Simulation summary

Calculations on GaAl$_2$P$_3$ (Cc, #9) (uniaxial [100] strain of +2%) with r²SCAN yield a hole effective mass (harmonic mean over directions) of 0.325 m_0, an energy difference ΔE with respect to the unstrained lattice of 3.528 meV/atom and an axial stress under uniaxial loading (tensile positive) of 2.813 GPa. Calculations on C$_8$H$_4$N$_2$S$_2$ (P2$_1$/c, #14) (under 3 GPa) with rVV10 yield a hole effective mass (harmonic mean over directions) of 1.968 m_0. With rVV10, we obtain for CH$_4$N$_2$O (P2$_1$2$_1$2, #18) (under 0.5 GPa) a hole effective mass (harmonic mean over directions) of 3.388 m_0. Calculations on CI$_3$F$_3$Ge (C2/m, #12) with r2SCAN+D3(BJ) (remark: doubtful) yield a hole effective mass (harmonic mean over directions) of 1.709 m_0. Calculations on LaBiO$_3$ (P-3m1, #164) (at the lattice parameters of YBiO$_3$) with r²SCAN yield a hole effective mass (harmonic mean over directions) of 2.511 m_0. Calculations on Ag$_2$GeS$_3$ (Cmc2$_1$, #36) (ε$_{biax}$ = +2.4% in the (100) plane) with LDA yield a hole effective mass (harmonic mean over directions) of 1.078 m_0. With mTASK, we obtain for InB$_4$N$_5$ (Imm2, #44) a hole effective mass (harmonic mean over directions) of 0.998 m_0 and a median of the energy distribution of optical transitions of 11.87 eV. Calculations on BaOsGeO$_6$ (P312, #149) with r²SCAN (remark: doubtful: the gap is so narrow that the bands may be inverted) yield a hole effective mass (harmonic mean over directions) of 1.594 m_0. With LDA, we obtain for carbon tetrabromide phase II (under 4 GPa) a hole effective mass (harmonic mean over directions) of 3.547 m_0. Calculations on KMgCuSe$_2$ (P2/c, #13) with r²SCAN yield a hole effective mass (harmonic mean over directions) of 1.179 m_0. With r²SCAN, we obtain for Hg2MgZnSe4 (Aem2) (remark: doubtful) a hole effective mass (harmonic mean over directions) of 0.204 m_0. With r²SCAN, we obtain for NaLi2LuP2 (P-3m1) a hole effective mass (harmonic mean over directions) of 0.318 m_0.